Within transition-state theory on ωB97M-V//r2SCAN+rVV10 with a CCSD(T) cluster correction, the etch step (*Si)SiHF2 → *SiH + SiF2(g) (SiF2 leaving) on Si(111), with one H on each top Si atom (1.15 nm² cell) (remark: r2SCAN+rVV10 missed its lab check on barriers) is found to have a log10 of the rate constant of crossing the barrier in s⁻¹ (25 °C) of -27.6, a log10 of the rate constant of crossing the barrier in s⁻¹ (250 °C) of -10.2 and a log10 of the rate constant of crossing the barrier in s⁻¹ (600 °C) of -0.9. The reaction GeH2(g) + H* → GeH3* (insertion in a surface bond) at a surface Ge atom next to Ge on H-covered Si(001)-2×1 (2.36 nm² cell) was studied in transition-state theory on ωB97M-V//r2SCAN+rVV10 (remark: not checked against measurements), where its log10 of the rate constant of crossing the barrier in s⁻¹ (from the adsorbed state, 400 °C) equals 10.7, its log10 of the rate constant of crossing the barrier in s⁻¹ (from the adsorbed state, 600 °C) equals 11.3, its log10 of the rate constant of crossing the barrier in s⁻¹ (from the adsorbed state, 800 °C) equals 11.6 and its log10 of the rate constant of crossing the barrier in s⁻¹ (from the adsorbed state, 1000 °C) equals 11.8. The reaction O-H* + (O)2AlCl* → (O)3Al* + HCl (later ligand exchange; following O-H* + AlCl3 → O-AlCl2* + HCl and then O-H* + O-AlCl2* → (O)2AlCl* + HCl; the grafted Al is bonded to two O and one OH of the surface) on non-crystalline SiO2 with 4.1 surface OH per nm² (1.45 nm² surface cell) was studied in transition-state theory on r2SCAN+rVV10 (remark: this method missed its lab check on barriers; one patch of a glass that a learned potential made; the products lie above the transition state), where its log10 of the rate constant of crossing the barrier in s⁻¹ (100 °C) equals 0.3, its log10 of the rate constant of crossing the barrier in s⁻¹ (200 °C) equals 3.0, its log10 of the rate constant of crossing the barrier in s⁻¹ (300 °C) equals 4.8 and its log10 of the rate constant of crossing the barrier in s⁻¹ (400 °C) equals 6.0.